Computed values

stannite-type CuZn₂InSe₄ by r2SCAN meta-GGA -> calculated least direct gap 0.71 eV
SrAl4O7 (C2/c) by HSE06 hybrid DFT -> calculated least direct gap 5.54 eV, calculated band gap with spin-orbit coupling 5.54 eV, density 3.25 g/cm³, energy above competing phases 1 meV/atom [lab value: SrAl4O7 (C2/c): optical gap 5.11 eV (powder, doped with 15% Dy3+, combustion synthesis, UV absorption); SrAl4O7 (β, orthorhombic, Cmme): density 4.84 g/cm³ (single crystal, X-ray density, phase prepared at high pressure)]
LiGaMo2O8 (P-1) by HSE06 hybrid DFT -> calculated least direct gap 5.08 eV
AuAsO4 (C2/c) by HSE06 hybrid DFT -> calculated least direct gap 3.77 eV
O8 Si1 Zr3 (I-42m) by HSE06 hybrid DFT -> calculated least direct gap 5.86 eV
Rb2 Te3 Zr1 (P2₁/c) by HSE06 hybrid DFT -> calculated least direct gap 0.87 eV, calculated band gap with spin-orbit coupling 0.77 eV
Ag1 Ir1 S2 (P2₁/m) by HSE06 hybrid DFT -> calculated least direct gap 2.11 eV, calculated band gap with spin-orbit coupling 1.82 eV
K1 Nd1 O2 (R-3m) by HSE06 hybrid DFT (remark: 4f levels left out) -> calculated least direct gap 5.23 eV
Ge2 Te3 (C2/c) by HSE06 hybrid DFT -> calculated least direct gap 1.34 eV
Ge4 Mn1 O12 Tm2 (Cmme) by r2SCAN+U (remark: 4f levels left out) -> calculated least direct gap 2.29 eV
Ag2 S2 Si1 Te1 (Imm2) by HSE06 hybrid DFT -> calculated least direct gap 1.72 eV, calculated band gap with spin-orbit coupling 1.70 eV
MgAl2Se2S2 (R-3m) by HSE06 hybrid DFT -> calculated least direct gap 1.82 eV